1144-type CsCaFe4As4: theory against experiment

### Band gap
| source | value | notes |
|---|---|---|
| DFT-r2SCAN | 0.00 eV | calculated |
| lab | 0 eV | 1144, a metal, no gap |